## InAl2Ga2Sb5 [Imm2]
HSE results
remark: doubtful: it includes the strain energy of another functional's geometry
enthalpy of mixing ΔH_mix from the Imm2 end members InAl4Sb5 and InGa4Sb5: 2.571 meV atom⁻¹